Simulation summary

Compound	System	Method	Remark	E_max(proposed path) − E(gas-phase reactant) [eV]
the reaction RhH(PF3)4* → RhH(PF3)3* + PF3* on Rh(111)	-	r²SCAN+rVV10//rev-vdW-DF2	the same calculation in rev-vdW-DF2 missed its lab check; no saddle was found on the path; the slab's lower magnetic state isn't used	-2.22
SiH2N(C(CH3)(NCH3))(CH3)* + H* formation from SiH3N(C(CH3)(NCH3))(CH3)* on a (10-11)-oriented Ru surface	-	r²SCAN+rVV10//rev-vdW-DF2	the same calculation in rev-vdW-DF2 missed its lab check; it probably has a faster way to split; no saddle, as the path falls straight to the products; a reactant or product has no intact minimum	-4.56
the reaction Al(C2H5)3* → Al(C2H5)2* + C2H5* on Al/Ir-terminated IrAl(110)	-	r²SCAN+rVV10//rev-vdW-DF2	the same calculation in rev-vdW-DF2 missed its lab check; it probably has a faster way to split; no saddle, as the path falls straight to the products	-2.34
surface reaction SiHBr3_ads → SiHBr2_ads + Br_ads on single-crystal Mo(321)	-	RPBE//rev-vdW-DF2	it probably has a faster way to split; no saddle, as the path falls straight to the products; a reactant or product has no intact minimum; further bonds break past the saddle	-1.78
reaction AlH2(Me-amd)* → AlH(Me-amd)* + H* on Al/Sc-terminated Al3Sc(111)	Me-amd: N,N'-dimethylacetamidinate	RPBE//rev-vdW-DF2	no saddle, as the path falls straight to the products; the top lies below the separated reactants or products	-0.79
reaction Cu(dmap)2* → Cu(dmap)* + dmap* on Al-terminated θ-CuAl2(001) precovered with 1.6 dmap per nm²	1.83 nm² cell, dmap: 1-dimethylamino-2-propoxide	optB88-vdW//rev-vdW-DF2	the same calculation in rev-vdW-DF2 missed its lab check on clean surfaces' barriers; the surface itself rearranges; the layer rearranges into a higher form than its reference, and a lower one may exist; the barrier may be far too high, as the top wasn't joined to the reactant; no saddle, as the path falls straight to the products	-3.20
surface reaction Al(CH3)2Br_ads → Al(CH3)2_ads + Br_ads on single-crystal W(110)	-	optB88-vdW//rev-vdW-DF2	the same calculation in rev-vdW-DF2 missed its lab check; no saddle was found on the path; a reactant or product has no intact minimum	-2.35
MoF5(ads) → MoF4(ads) + F(ads) on MoSi2(112) (tetragonal, Si termination, H precoverage 7.3 nm⁻²)	1.24 nm² cell	optB88-vdW//rev-vdW-DF2	the same calculation in rev-vdW-DF2 missed its lab check on clean surfaces' barriers; the layer rearranges into a higher form than its reference, and a lower one may exist; no saddle, as the path falls straight to the products; further bonds break past the saddle	-2.25